Calculated properties

Task: estimate the DFT (r2SCAN) result for orthorhombic Y2TeO6 [P2_12_12_1, No. 19].
Answer: u_rms(Y) along a at 298 K 0.066 Å, rms displacement u_rms of Y along [010] at T = 298 K 0.066 Å, root mean square atomic displacement (Y, ∥ c, 298 K) 0.066 Å, u_rms(Te) along a at 298 K 0.055 Å, rms displacement u_rms of Te along [010] at T = 298 K 0.056 Å and root mean square atomic displacement (Te, ∥ c, 298 K) 0.056 Å

Task: estimate the DFT (r2SCAN) result for tetragonal Ca2MgNpN4 [I4/mmm, No. 139].
Answer: root mean square atomic displacement (Ca, ∥ c, 298 K) 0.070 Å, root mean square atomic displacement (Ca, ⊥ c, 298 K) 0.065 Å, root mean square atomic displacement (Mg, ∥ c, 298 K) 0.148 Å, root mean square atomic displacement (Mg, ⊥ c, 298 K) 0.088 Å, root mean square atomic displacement (Np, ∥ c, 298 K) 0.056 Å and root mean square atomic displacement (Np, ⊥ c, 298 K) 0.053 Å

Q: What does r2SCAN+rVV10 give for orthorhombic Ag3VSe2S2 [Cmm2, No. 35]?
A: The u_rms(Ag) along a at 298 K is 0.197 Å, the rms displacement u_rms of Ag along [010] at T = 298 K is 0.194 Å, the root mean square atomic displacement (Ag, ∥ c, 298 K) is 0.197 Å, the u_rms(V) along a at 298 K is 0.121 Å, the rms displacement u_rms of V along [010] at T = 298 K is 0.118 Å and the root mean square atomic displacement (V, ∥ c, 298 K) is 0.122 Å.

Task: estimate the DFT (r2SCAN) result for hexagonal elpasolite Cs2NaAlF6.
Answer: root mean square atomic displacement (Cs, ∥ c, 298 K) 0.127 Å, root mean square atomic displacement (Cs, ⊥ c, 298 K) 0.116 Å, root mean square atomic displacement (Na, ∥ c, 298 K) 0.107 Å, root mean square atomic displacement (Na, ⊥ c, 298 K) 0.118 Å, root mean square atomic displacement (Al, ∥ c, 298 K) 0.091 Å and root mean square atomic displacement (Al, ⊥ c, 298 K) 0.093 Å

Q: What does DFT (r2SCAN) give for tetragonal LiBO2?
A: The root mean square atomic displacement (Li, ∥ c, 298 K) is 0.120 Å, the root mean square atomic displacement (Li, ⊥ c, 298 K) is 0.087 Å, the root mean square atomic displacement (B, ∥ c, 298 K) is 0.060 Å, the root mean square atomic displacement (B, ⊥ c, 298 K) is 0.059 Å, the root mean square atomic displacement (O, ∥ c, 298 K) is 0.068 Å and the root mean square atomic displacement (O, ⊥ c, 298 K) is 0.061 Å.

Q: What does DFT (r2SCAN) give for monoclinic Bi4MgO9 [P2/c, No. 13]?
A: The u_rms(Bi) along a at 298 K is 0.080 Å, the rms displacement u_rms of Bi along [010] at T = 298 K is 0.083 Å, the root mean square atomic displacement (Bi, ∥ c, 298 K) is 0.072 Å, the u_rms(Mg) along a at 298 K is 0.089 Å, the rms displacement u_rms of Mg along [010] at T = 298 K is 0.121 Å and the root mean square atomic displacement (Mg, ∥ c, 298 K) is 0.103 Å.

Task: estimate the DFT (r2SCAN) result for SrMgSn [Pnma].
Answer: u_rms(Sn) along a at 298 K 0.099 Å, rms displacement u_rms of Sn along [010] at T = 298 K 0.089 Å and root mean square atomic displacement (Sn, ∥ c, 298 K) 0.102 Å

Task: estimate the DFT (r2SCAN) result for AlB2-type YB2.
Answer: root mean square atomic displacement (Y, ∥ c, 298 K) 0.058 Å, root mean square atomic displacement (Y, ⊥ c, 298 K) 0.053 Å, root mean square atomic displacement (B, ∥ c, 298 K) 0.068 Å and root mean square atomic displacement (B, ⊥ c, 298 K) 0.066 Å